Computed values

Compound  Symmetry  System  Theory  Remark  Result
β-Ga2O3  C2/m  Se on O's site, on the O site with 4 Ga neighbours at a mean 2.01 Å, net spin 0 μB at charge +6 and 1 μB at charge +5  DD-r2SCAN  it has rearranged away from the named sites; one charge is never the lowest (negative U); an unsure charge correction  offset ΔQ of the potential energy curve minima for charge states +6 and +5 3.85 amu^½ Å; maximum atomic displacement between charge states +6 and +5 0.32 Å
4H-silicon carbide  P6_3mc  V_C–N_C center, C h site and C k site, spin polarization 0 μB at q=+1, 1 μB at q=0, metastable atomic arrangement at q=0  DD-r2SCAN  -  offset ΔQ of the potential energy curve minima for charge states +1 and 0 2.48 amu^½ Å; maximum atomic displacement between charge states +1 and 0 0.31 Å
alpha-quartz silicon dioxide  P3_221  Ge_Si–B_Si center, total magnetization (μB): 2 for q = +1, 1 for q = 0, metastable minimum for q = 0  HSE06  -  offset ΔQ of the potential energy curve minima for charge states +1 and 0 2.99 amu^½ Å; maximum atomic displacement between charge states +1 and 0 0.35 Å
sapphire (aluminum oxide)  -  C_Al center, N↑ − N↓ equivalent to 1 μB at q = -2 and 2 μB at q = -3  r2SCAN  one charge is never the lowest (negative U); the spin is unsure  offset ΔQ of the potential energy curve minima for charge states -2 and -3 2.19 amu^½ Å; maximum atomic displacement between charge states -2 and -3 0.37 Å